{"compound": "Ga7AlAs8", "space_group": "F-43m", "system": "Bi on Ga's site, an ordered alloy, on the 4a site with 4 As neighbours at a mean 2.46 Å, with the pure elements as reservoirs", "method": "r2SCAN with HSE06 band edges", "remark": "not checked against measurements", "midgap formation energy [eV]": 2.55, "energetically most favorable charge state, Fermi level halfway between VBM and CBM [e]": 1}
{"compound": "bare Co(0001)", "system": "surface Co atom (bonded to 9 Co, and to Zr of the adsorbate; 0.2 Å below the adsorbate-free surface's top heavy atom) beside intact adsorbed ZrCl4, coverage 1.19 per nm²", "method": "r2SCAN on r2SCAN+rVV10 geometries", "initial-state Bader charge of Co (no core hole) [e]": -0.44, "Co Bader charge (core-hole state, incl. hole charge) [e]": -0.46, "ground-state local spin moment of Co [Bohr magnetons]": 1.31, "spin magnetic moment localised on the cobalt site with the core-level vacancy present [Bohr magnetons]": 0.20}
{"compound": "amorphous HfO2 between W(110) electrodes with 6.2 more O per nm²", "system": "Hf atom (bonded to 7 O at 2.04 to 2.50 Å; bonded to the added O; 3.2 Å into the amorphous HfO2 from the electrode's outer plane) at interstitial O (1.4 Å outside the electrode's outer plane) in a stack", "method": "LAK ΔSCF on r2SCAN geometries", "remark": "atoms' shifts narrowly missed their lab check; one small model of the interface; the stack has a lower, rebuilt form; without the defect, a final state screened by an electron from the metal, up to 1 eV under the poorly screened one; a final state screened by an electron from the metal, up to 1 eV under the poorly screened one; the frozen core made Hf's shifts 21% too large in test molecules", "EB(Hf 4f, with defect) − EB(Hf 4f, same atom without defect) [eV]": 0.32}
{"compound": "F/GaAs(110) with 22.2 F atoms nm⁻² adsorbed on the originally clean surface", "system": "removal of one surface atom as GaF3(g), surface area of 1.35 nm² per cell", "method": "HSE06//r2SCAN+rVV10", "remark": "not checked against measurements; a rebuilt layer, which a real surface needn't reach; an upper bound; its electronic state is in doubt", "energy cost of removal at the easiest site found, with any ligands abstracted from the surface [eV]": 2.42}
{"compound": "w-AlN", "system": "N vacancy defect adjacent to a Ga atom occupying an Al lattice site, charge -2, spin 1/2, about Cs symmetry, nucleus: N with 3 Al at 1.85 to 1.86 Å and 1 Ga at 2.06 Å, 4.3 Å from the atom with the most spin, mean of 2 alike", "method": "DD-PBE0 on HSE06 geometries", "¹⁴N isotropic hyperfine coupling constant [MHz]": 7.13, "nitrogen-14 anisotropic hyperfine parameter (A∥ − a)/2 [MHz]": 0.84, "¹⁴N nuclear quadrupole coupling constant [MHz]": 0.72, "atomic spin population (Voronoi partitioning) [electrons]": 0.018}
{"compound": "a Si vacancy near the interface of Al2O3 on 4H-SiC(0001)", "system": "1.4 Å into the 4H-SiC from interface 2, the C face, (000-1), of 4H-SiC against Al2O3, at a site bonded to 4 C, Fermi level at the VBM of 4H-SiC, against Si", "method": "DFT-r2SCAN", "remark": "one site in one model; the defect moves or rebonds away from this site; not checked against measurements", "formation energy of the defect with charge q = +1 [eV]": 1.58, "formation energy of the defect with charge q = 0 [eV]": 3.82}
{"compound": "a shorted capacitor of wurtzite AlN (0001) between Pt(111) electrodes", "system": "8 cation planes thick, fcc Pt strained to fit the film, abrupt single-domain model, with 1/3 N removed for each outermost cation at its top interface, at the bottom electrode", "method": "PBEsol with a finer k-mesh on r2SCAN+rVV10 geometries", "remark": "the same calculation in r2SCAN+rVV10 missed its lab check; an electrode reconstructed; includes any change in the interface's bonding", "Φn(P away from electrode) − Φn(P toward electrode) [eV]": 0.00}
{"compound": "shorted FeCAP made of (001)-oriented Pca21 Hf0.5Zr0.5O2 and (111)-oriented, titanium-terminated TiN electrodes", "system": "8 cation planes thick, ordered alloy, rock-salt TiN strained to fit the film, abrupt single-domain model, polarization counted from cubic fluorite, with Hf in place of all the outermost cations at its top interface", "method": "PBEsol on r2SCAN+rVV10 geometries", "remark": "not checked against measurements; such voltages were far off in lab checks, mostly with the wrong sign", "built-in potential at zero displacement field (top minus bottom electron barrier) [V]": 0.25}
{"compound": "clean (2×2) adatom-reconstructed Si(111) surface, with rest atoms, after uptake of 2.6 F atoms/nm²", "system": "surface area of 1.53 nm² per cell", "method": "RPBE//r2SCAN+rVV10", "remark": "a rebuilt layer, which a real surface needn't reach; r2SCAN+rVV10 missed its lab check on level shifts", "ΔE_vac vs. the unmodified surface (referenced to the potential deep in the slab) [eV]": 0.41}
{"compound": "F-43m GaP host with selenium incorporated at 3.12% of the phosphorus lattice positions (7.7×10²⁰ cm⁻³)", "system": "non-SOC calculation, ordered array of neutral impurities, host at its undoped r2SCAN lattice constants", "method": "LAK on r2SCAN geometries", "remark": "the same calculation in HSE06 missed its lab check; the sampled k-points may miss some valleys", "Fermi energy EF above the valence-band maximum (VBM) [eV]": 2.462, "optical (conductivity) effective mass of electrons [m_0]": 0.443, "unscreened free-carrier plasma energy [eV]": 1.55}
{"compound": "N on O's site in amorphous In-Ga-Zn oxide (In:Ga:Zn = 3:1:2)", "system": "at an O site originally bonded to Zn at 1.93 Å, In at 2.17 Å, Zn at 2.22 Å, In at 2.26 Å", "method": "DFT-r2SCAN", "remark": "a learned potential made the glass; not checked against measurements, and a related check on crystals missed; the RPA puts such levels lower in energy; one site in one model; includes a lasting rearrangement of the glass", "E_CBM - E(+/-) [eV]": 0.24}
{"compound": "Al6Re", "space_group": "Cmcm", "system": "0.2 at.% excess Al", "method": "r2SCAN + transition-state theory with r2SCAN vibrations", "remark": "this method missed its lab check on diffusion in compounds; a lower path may exist; may not be converged with the cell's size", "Ea(Df.u., ∥ b, 300 °C) for net transport of whole formula units, non-tracer [eV]": 4.24, "common logarithm of the b-axis net-transport diffusivity (not the tracer value) of whole formula units in cm²/s at 100 °C": -58.8, "common logarithm of the b-axis net-transport diffusivity (not the tracer value) of whole formula units in cm²/s at 300 °C": -38.8, "common logarithm of the b-axis net-transport diffusivity (not the tracer value) of whole formula units in cm²/s at 400 °C": -33.3, "D0 for net transport of whole formula units (not tracer), ∥ b [cm²/s]": 0.03, "ΔV* of the net-transport diffusivity of whole formula units (not tracer), along b [atomic volumes]": 0.47}
{"compound": "GaN(10-10), with one F on each top Ga and one H on each top N", "system": "surface area of 0.99 nm² per cell", "method": "r2SCAN+rVV10", "valence band edge of the top half of the slab, referenced to the vacuum level [eV]": -8.07, "LUMO level of the upper half of the slab relative to vacuum [eV]": -5.13}
{"compound": "protolytic elimination of HCl from WH(O)Cl3 + H2 to form WH2(O)Cl2 in the gas phase", "method": "transition-state theory with Eckart tunneling on ωB97M-V//ωB97X-D3(BJ) (ωB97X-V for some structures)", "remark": "this method missed its lab check on rates", "base-10 logarithm of the high-pressure-limit probability of reaction per collision at 100 °C": -19.6, "base-10 logarithm of the high-pressure-limit probability of reaction per collision at 200 °C": -16.2, "base-10 logarithm of the high-pressure-limit probability of reaction per collision at 300 °C": -14.0, "base-10 logarithm of the high-pressure-limit probability of reaction per collision at 400 °C": -12.4}
{"compound": "gas-phase reaction CH3C(CH3)NCHCH2 → CH3C(CH2)NCHCH2 + H", "method": "CCSD(T)//PBE0-D3(BJ)", "remark": "not checked against measurements", "reaction enthalpy at 298 K [kJ/mol]": 359.7}
{"compound": "parallel bilayer of CdI2-type ZnBr2 on SnSe2 with its upper layer shifted 1/6 of the cell's long diagonal from AbC CaB stacking", "system": "upper-case anion and lower-case cation sites, lettered from below, strained to a common lattice, AbC AbC located at 1/3", "method": "r2SCAN+rVV10", "remark": "not checked against measurements", "total energy relative to the AbC AbC-stacked bilayer [meV per unit cell]": 38.70, "d_int (distance between the layers' facing atomic planes) [Å]": 3.612, "electrostatic potential step Δφ across the slab (vacuum above minus below) [mV]": 62.3}